As4CdIn4Se(11-20) surface (R3m, #160), d_slab = 6.5 Å; hybrid DFT (HSE06); surface formation energy 0.53 J m⁻²
Ag3As2Ca3Sb(10-10) surface (P-62m, #189), d_slab = 12.5 Å; DFT (r2SCAN); surface formation energy 0.96 J m⁻²
CoCuLa2O6(11-20) surface (R-3, #148), d_slab = 5.5 Å; SevenNet-l3i5 (machine-learned potential); surface formation energy 0.51 J m⁻²
RuZr4(100) surface (I4/m, #87), d_slab = 11.7 Å; DFT (r2SCAN); surface formation energy 2.00 J m⁻²